{"formula": "two-atom system of uncharged Os and Tl in free space", "case": "state: lowest found, energy reference: free atoms", "xc": "scalar-relativistic LDA", "remark": "not checked against measurements", "interaction energy at a separation of 0.45 Å [eV]": 8043.9, "interaction energy at a separation of 0.5 Å [eV]": 5576.5, "interaction energy at a separation of 0.6 Å [eV]": 2881.9, "interaction energy at a separation of 0.7 Å [eV]": 1605.2, "interaction energy at a separation of 0.8 Å [eV]": 933.1, "interaction energy at a separation of 0.9 Å [eV]": 560.6}
{"formula": "two-atom system of uncharged La and Re in free space", "case": "state: lowest found, energy reference: free atoms", "xc": "scalar-relativistic r²SCAN", "remark": "not checked against measurements; r2SCAN's free La atom has a configuration that isn't the lowest in CCSD(T); lacks spin-orbit coupling, which matters here", "interaction energy at a separation of 1.8 Å [eV]": 1.372, "interaction energy at a separation of 2 Å [eV]": -2.752, "interaction energy at a separation of 2.2 Å [eV]": -3.725}
{"formula": "two-atom system of uncharged Lu and Ta in free space", "case": "state: lowest found, energy reference: free atoms", "xc": "scalar-relativistic Hartree-Fock", "remark": "not checked against measurements", "interaction energy at a separation of 0.4 Å [eV]": 9846.0, "interaction energy at a separation of 0.45 Å [eV]": 6835.4, "interaction energy at a separation of 0.5 Å [eV]": 4835.0, "interaction energy at a separation of 0.6 Å [eV]": 2472.4, "interaction energy at a separation of 0.7 Å [eV]": 1318.3, "interaction energy at a separation of 0.8 Å [eV]": 744.4}
{"formula": "an isolated pair of neutral Re and Os atoms", "case": "lowest electronic state found, relative to the separate atoms", "xc": "scalar-relativistic ωB97M-V", "remark": "not checked against measurements", "interaction energy at a separation of 0.45 Å [eV]": 7505.5, "interaction energy at a separation of 0.5 Å [eV]": 5277.8, "interaction energy at a separation of 0.6 Å [eV]": 2660.6, "interaction energy at a separation of 0.7 Å [eV]": 1447.5, "interaction energy at a separation of 0.8 Å [eV]": 822.2, "interaction energy at a separation of 0.9 Å [eV]": 479.2}
{"formula": "two-atom system of uncharged Hf and Tl in free space", "case": "state: lowest found, energy reference: free atoms", "xc": "scalar-relativistic PBE0", "remark": "not checked against measurements; lacks spin-orbit coupling, which matters here", "interaction energy at a separation of 2 Å [eV]": 4.713, "interaction energy at a separation of 2.2 Å [eV]": 1.291, "interaction energy at a separation of 2.4 Å [eV]": -0.348, "interaction energy at a separation of 2.6 Å [eV]": -1.126}
{"formula": "two-atom system of uncharged La and Pb in free space", "case": "state: lowest found, energy reference: free atoms", "xc": "scalar-relativistic ωB97M-V", "remark": "not checked against measurements; lacks spin-orbit coupling, which matters here", "interaction energy at a separation of 2 Å [eV]": 7.066, "interaction energy at a separation of 2.2 Å [eV]": 1.985, "interaction energy at a separation of 2.4 Å [eV]": -0.410, "interaction energy at a separation of 2.6 Å [eV]": -1.322}